Ga3RhY2 (Cm) by r2SCAN+rVV10 → compression modulus 97 GPa
Gd2Si (I4/mcm) by r²SCAN → compression modulus 65 GPa
Cr5Si (P-3m1) by r²SCAN → compression modulus 118 GPa
AcMgAgP2 (P3m1) by r²SCAN → compression modulus 72 GPa
La3Pd4 (R-3) by GGA-PBEsol → compression modulus 83 GPa
Pb15BaSe16 (Im-3m) by r2SCAN+rVV10 → compression modulus 53 GPa
AuHf2 (I4/mmm) by r²SCAN → compression modulus 144 GPa
HfSe5 (Cmcm) by r2SCAN+D4 → compression modulus 28 GPa
Ga2RuSc (P21/m) by r²SCAN → compression modulus 127 GPa
La5AlSi2O13 (Pm) by r²SCAN → compression modulus 129 GPa
Mg2ScSbO6 (R3) by r2SCAN+rVV10 → compression modulus 175 GPa
Ag2SiS3 (Cmc21) by r2SCAN+rVV10 → compression modulus 58 GPa
Chevrel-phase Mo3Te4 by GGA-PBEsol → compression modulus 43 GPa
MoMg7Pr24 (P4/mmm) by GGA-PBEsol → compression modulus 38 GPa
Ga4InSb5 (R3m) by r2SCAN+rVV10 → compression modulus 53 GPa
Sc7Pt2S2 (C2/m) by r²SCAN → compression modulus 83 GPa
La7Ir5 (C2/m) by r²SCAN → compression modulus 68 GPa
Ti4AgC3 (P63/mmc) by r²SCAN → compression modulus 168 GPa
EuCa3O4 (R-3m) by r2SCAN+rVV10 → compression modulus 116 GPa
AlGa3O6 (P-1) by r²SCAN → compression modulus 188 GPa
Cd2RbCl5 (Cmcm) by r2SCAN+rVV10 → compression modulus 24 GPa
Sn7Sc3 (Cmmm) by r²SCAN → compression modulus 68 GPa
VGa24In7N32 (P-43m) by r²SCAN → compression modulus 180 GPa
Ga4Fe3V9 (P-43m) by r²SCAN → compression modulus 148 GPa
Re2Fe2Ca3O12 (P1) by r2SCAN+U → compression modulus 128 GPa
SrTl2O2 (R-3m) by r2SCAN+rVV10 → compression modulus 40 GPa
orthorhombic LaBCO by r2SCAN+rVV10 → compression modulus 131 GPa
Sc3YO6 (Ia-3) by r²SCAN → compression modulus 175 GPa
Ag2CaO4 (I41/a) by r2SCAN+U → compression modulus 111 GPa
MnIn3Al8Sb12 (P1) by r2SCAN+rVV10 → compression modulus 53 GPa
AlMoZr (Cmcm) by r²SCAN → compression modulus 152 GPa
Zr7N8 (P-1) by r²SCAN → compression modulus 234 GPa